Formula & Symmetry & Case & Theory & Result \\
\hline
InO$_3$Sc & R3c & temperature: 300 & Boltzmann equation in PET-OMAD, on a structure that the potential relaxed and DFT didn't & share of the lattice thermal conductivity that is tunnelling between modes at 300 K by the Boltzmann equation in a learned potential 4 %; share of the heat-carrying phonons' scattering that is by four-phonon collisions at 300 K by the Boltzmann equation in a learned potential 4 %; free path beyond which half of the heat is carried at 300 K by the Boltzmann equation in a learned potential 67.7 nm \\
SrMg2WN4 & I-42m & temperature: 300 & Boltzmann equation in PET-MAD, on a structure that the potential relaxed and DFT didn't & share of the lattice thermal conductivity that is tunnelling between modes at 300 K by the Boltzmann equation in a learned potential 2 %; share of the heat-carrying phonons' scattering that is by four-phonon collisions at 300 K by the Boltzmann equation in a learned potential 11 %; free path beyond which half of the heat is carried at 300 K by the Boltzmann equation in a learned potential 42.9 nm \\
Sr$_2$Ge (distrontium germanide) & Fm-3m & temperature: 300 & Boltzmann equation in PET-MAD, on a structure that the potential relaxed and DFT didn't & share of the lattice thermal conductivity that is tunnelling between modes at 300 K by the Boltzmann equation in a learned potential 3 %; share of the heat-carrying phonons' scattering that is by four-phonon collisions at 300 K by the Boltzmann equation in a learned potential 8 %; free path beyond which half of the heat is carried at 300 K by the Boltzmann equation in a learned potential 28.9 nm \\
Mg$_2$N$_3$Ta & C2/c & temperature: 300 & Boltzmann equation in PET-MAD, on a structure that the potential relaxed and DFT didn't & share of the lattice thermal conductivity that is tunnelling between modes at 300 K by the Boltzmann equation in a learned potential 18 %; share of the heat-carrying phonons' scattering that is by four-phonon collisions at 300 K by the Boltzmann equation in a learned potential 10 %; free path beyond which half of the heat is carried at 300 K by the Boltzmann equation in a learned potential 3.7 nm \\
AuCo$_2$LiO$_4$ & P-3m1 & temperature: 300 & Boltzmann equation in PET-MAD, on a structure that the potential relaxed and DFT didn't & share of the lattice thermal conductivity that is tunnelling between modes at 300 K by the Boltzmann equation in a learned potential 1 %; share of the heat-carrying phonons' scattering that is by four-phonon collisions at 300 K by the Boltzmann equation in a learned potential 10 %; free path beyond which half of the heat is carried at 300 K by the Boltzmann equation in a learned potential 32.4 nm \\
BiLuO$_4$ & Cmmm & temperature: 300 & Boltzmann equation in PET-MAD, on a structure that the potential relaxed and DFT didn't & share of the lattice thermal conductivity that is tunnelling between modes at 300 K by the Boltzmann equation in a learned potential 1 %; share of the heat-carrying phonons' scattering that is by four-phonon collisions at 300 K by the Boltzmann equation in a learned potential 7 %; free path beyond which half of the heat is carried at 300 K by the Boltzmann equation in a learned potential 49.1 nm \\
BaPt$_3$Se$_4$ & P4/m & temperature: 300 & Boltzmann equation in PET-MAD, on a structure that the potential relaxed and DFT didn't & share of the lattice thermal conductivity that is tunnelling between modes at 300 K by the Boltzmann equation in a learned potential 1 %; share of the heat-carrying phonons' scattering that is by four-phonon collisions at 300 K by the Boltzmann equation in a learned potential 7 %; free path beyond which half of the heat is carried at 300 K by the Boltzmann equation in a learned potential 35.4 nm \\
BiLaS$_3$ & Pnma & temperature: 300 & Boltzmann equation in PET-MAD, on a structure that the potential relaxed and DFT didn't & share of the lattice thermal conductivity that is tunnelling between modes at 300 K by the Boltzmann equation in a learned potential 22 %; share of the heat-carrying phonons' scattering that is by four-phonon collisions at 300 K by the Boltzmann equation in a learned potential 11 %; free path beyond which half of the heat is carried at 300 K by the Boltzmann equation in a learned potential 6.7 nm \\
ZrNI (zirconium nitride iodide) & P4$_2$/nmc & temperature: 300 & Boltzmann equation in PET-MAD, on a structure that the potential relaxed and DFT didn't & share of the lattice thermal conductivity that is tunnelling between modes at 300 K by the Boltzmann equation in a learned potential 4 %; share of the heat-carrying phonons' scattering that is by four-phonon collisions at 300 K by the Boltzmann equation in a learned potential 8 %; free path beyond which half of the heat is carried at 300 K by the Boltzmann equation in a learned potential 24.1 nm \\
LaNaSe$_2$ & R-3m & temperature: 300 & Boltzmann equation in PET-MAD, on a structure that the potential relaxed and DFT didn't & share of the lattice thermal conductivity that is tunnelling between modes at 300 K by the Boltzmann equation in a learned potential 3 %; share of the heat-carrying phonons' scattering that is by four-phonon collisions at 300 K by the Boltzmann equation in a learned potential 13 %; free path beyond which half of the heat is carried at 300 K by the Boltzmann equation in a learned potential 15.8 nm \\
CsPdTe$_2$ & Cmce & temperature: 300 & Boltzmann equation in PET-MAD, on a structure that the potential relaxed and DFT didn't & share of the lattice thermal conductivity that is tunnelling between modes at 300 K by the Boltzmann equation in a learned potential 44 %; share of the heat-carrying phonons' scattering that is by four-phonon collisions at 300 K by the Boltzmann equation in a learned potential 12 %; free path beyond which half of the heat is carried at 300 K by the Boltzmann equation in a learned potential 3.2 nm; lattice thermal conductivity along a at 300 K by the Boltzmann equation in a learned potential 0.17 W/(m K); lattice thermal conductivity along b at 300 K by the Boltzmann equation in a learned potential 0.24 W/(m K); lattice thermal conductivity along c at 300 K by the Boltzmann equation in a learned potential 0.28 W/(m K) \\
RbSbSr & P6$_3$/mmc & temperature: 300 & Boltzmann equation in PET-MAD, on a structure that the potential relaxed and DFT didn't & share of the lattice thermal conductivity that is tunnelling between modes at 300 K by the Boltzmann equation in a learned potential 8 %; share of the heat-carrying phonons' scattering that is by four-phonon collisions at 300 K by the Boltzmann equation in a learned potential 16 %; free path beyond which half of the heat is carried at 300 K by the Boltzmann equation in a learned potential 13.3 nm \\
BaHg$_2$P$_2$ & P-3m1 & temperature: 300 & Boltzmann equation in PET-MAD, on a structure that the potential relaxed and DFT didn't & share of the lattice thermal conductivity that is tunnelling between modes at 300 K by the Boltzmann equation in a learned potential 10 %; share of the heat-carrying phonons' scattering that is by four-phonon collisions at 300 K by the Boltzmann equation in a learned potential 22 %; free path beyond which half of the heat is carried at 300 K by the Boltzmann equation in a learned potential 18.3 nm \\
N$_2$SeTh$_2$ & P-3m1 & temperature: 300 & Boltzmann equation in PET-MAD, on a structure that the potential relaxed and DFT didn't & share of the lattice thermal conductivity that is tunnelling between modes at 300 K by the Boltzmann equation in a learned potential 1 %; share of the heat-carrying phonons' scattering that is by four-phonon collisions at 300 K by the Boltzmann equation in a learned potential 4 %; free path beyond which half of the heat is carried at 300 K by the Boltzmann equation in a learned potential 36.7 nm \\
scheelite-type potassium perrhenate & - & temperature: 300 & Boltzmann equation in PET-MAD, on a structure that the potential relaxed and DFT didn't & share of the lattice thermal conductivity that is tunnelling between modes at 300 K by the Boltzmann equation in a learned potential 23 %; share of the heat-carrying phonons' scattering that is by four-phonon collisions at 300 K by the Boltzmann equation in a learned potential 22 %; free path beyond which half of the heat is carried at 300 K by the Boltzmann equation in a learned potential 8.4 nm \\
BiInO$_3$ (bismuth indate) & Pna2$_1$ & temperature: 300 & Boltzmann equation in PET-MAD, on a structure that the potential relaxed and DFT didn't & share of the lattice thermal conductivity that is tunnelling between modes at 300 K by the Boltzmann equation in a learned potential 13 %; share of the heat-carrying phonons' scattering that is by four-phonon collisions at 300 K by the Boltzmann equation in a learned potential 7 %; free path beyond which half of the heat is carried at 300 K by the Boltzmann equation in a learned potential 46.6 nm \\
K$_3$Sb$_3$Tl$_2$ & Cmcm & temperature: 300 & Boltzmann equation in PET-MAD, on a structure that the potential relaxed and DFT didn't & share of the lattice thermal conductivity that is tunnelling between modes at 300 K by the Boltzmann equation in a learned potential 18 %; share of the heat-carrying phonons' scattering that is by four-phonon collisions at 300 K by the Boltzmann equation in a learned potential 12 %; free path beyond which half of the heat is carried at 300 K by the Boltzmann equation in a learned potential 16.3 nm \\
AlF$_7$Pt & Imma & temperature: 300 & Boltzmann equation in PET-MAD, on a structure that the potential relaxed and DFT didn't & share of the lattice thermal conductivity that is tunnelling between modes at 300 K by the Boltzmann equation in a learned potential 14 %; share of the heat-carrying phonons' scattering that is by four-phonon collisions at 300 K by the Boltzmann equation in a learned potential 13 %; free path beyond which half of the heat is carried at 300 K by the Boltzmann equation in a learned potential 16.6 nm \\
PbHg2S2Br2 & I212121 & temperature: 300 & Boltzmann equation in PET-MAD, on a structure that the potential relaxed and DFT didn't & share of the lattice thermal conductivity that is tunnelling between modes at 300 K by the Boltzmann equation in a learned potential 33 %; share of the heat-carrying phonons' scattering that is by four-phonon collisions at 300 K by the Boltzmann equation in a learned potential 18 %; free path beyond which half of the heat is carried at 300 K by the Boltzmann equation in a learned potential 8.3 nm \\
Ga$_2$In$_3$KO$_8$ & R-3m & temperature: 300 & Boltzmann equation in PET-MAD, on a structure that the potential relaxed and DFT didn't & share of the lattice thermal conductivity that is tunnelling between modes at 300 K by the Boltzmann equation in a learned potential 4 %; share of the heat-carrying phonons' scattering that is by four-phonon collisions at 300 K by the Boltzmann equation in a learned potential 4 %; free path beyond which half of the heat is carried at 300 K by the Boltzmann equation in a learned potential 22.2 nm \\
Ag3Y2Co9O18 & C2/m & temperature: 300 & Boltzmann equation in PET-MAD, on a structure that the potential relaxed and DFT didn't & share of the lattice thermal conductivity that is tunnelling between modes at 300 K by the Boltzmann equation in a learned potential 2 %; share of the heat-carrying phonons' scattering that is by four-phonon collisions at 300 K by the Boltzmann equation in a learned potential 4 %; free path beyond which half of the heat is carried at 300 K by the Boltzmann equation in a learned potential 34.5 nm \\
LaSbO$_4$ (lanthanum orthoantimonate) & C2/c & temperature: 300 & Boltzmann equation in PET-MAD, on a structure that the potential relaxed and DFT didn't & share of the lattice thermal conductivity that is tunnelling between modes at 300 K by the Boltzmann equation in a learned potential 6 %; share of the heat-carrying phonons' scattering that is by four-phonon collisions at 300 K by the Boltzmann equation in a learned potential 6 %; free path beyond which half of the heat is carried at 300 K by the Boltzmann equation in a learned potential 22.9 nm \\
AgY3SiSe7 & P63 & temperature: 300 & Boltzmann equation in PET-MAD, on a structure that the potential relaxed and DFT didn't & share of the lattice thermal conductivity that is tunnelling between modes at 300 K by the Boltzmann equation in a learned potential 24 %; share of the heat-carrying phonons' scattering that is by four-phonon collisions at 300 K by the Boltzmann equation in a learned potential 9 %; free path beyond which half of the heat is carried at 300 K by the Boltzmann equation in a learned potential 10.8 nm \\
LiScO$_2$ (lithium scandate) & I4$_1$/amd & temperature: 300 & Boltzmann equation in PET-MAD, on a structure that the potential relaxed and DFT didn't & share of the lattice thermal conductivity that is tunnelling between modes at 300 K by the Boltzmann equation in a learned potential 11 %; share of the heat-carrying phonons' scattering that is by four-phonon collisions at 300 K by the Boltzmann equation in a learned potential 27 %; free path beyond which half of the heat is carried at 300 K by the Boltzmann equation in a learned potential 27.0 nm \\